Calculated properties

Formula; Symmetry; Case; Theory; Remark; Substitution energy [eV]
NbTiSi; P31m, No. 157; W substituting for Ti, 1 in 9; PBEsol; -; 1.15
WMoGeSi3; P4mm; Ga substituting for Si (next to 4 Ge, 1 Mo, 1 Si and 4 W), 1 in 12; LDA; doubtful: it includes the strain energy of another functional's geometry; 0.46
Sn3SeTe2; P-3m1; S substituting for Se, 1 in 4; r²SCAN+rVV10; doubtful: it includes the strain energy of another functional's geometry; -0.09
Cd3Zn3S2Se4; Cm; Al substituting for Zn (site 2 of 3), 1 in 9; PBEsol; -; 0.61
Sn2Ag2Ba; I4/mmm, No. 139; Ca substituting for Ba, 1 in 5; PET-MAD-S 1.6 (machine-learned potential); -; 0.83
Ir2TaZrSi2; P2_1/m, No. 11; Nb substituting for Ta, 1 in 4; r2SCAN; -; -0.20
YPt4Ga2Al; R-3m; Zn substituting for Pt (4-fold site), 1 in 16; PBEsol; -; 1.56
ordered Sc0.875Ga0.125N; C2/m, No. 12; O substituting for N (site 2 of 4), 1 in 24; LDA; doubtful: it includes the strain energy of another functional's geometry; -3.31
chalcopyrite MgSiP2; -; W substituting for Si, 1 in 10; PET-MAD-S 1.6 (machine-learned potential); -; 2.32
GeS2; Pc; B substituting for Ge (site 5 of 6), 1 in 12; PBEsol; -; 0.87
BaSi4O9; P-6c2, No. 188; Se substituting for O (3-fold site), 1 in 18; BLYP; doubtful: it includes the strain energy of another functional's geometry; 4.87
A15 SnNb3; Pm-3n, No. 223; Ti substituting for Sn, 1 in 8; PBEsol; -; 0.41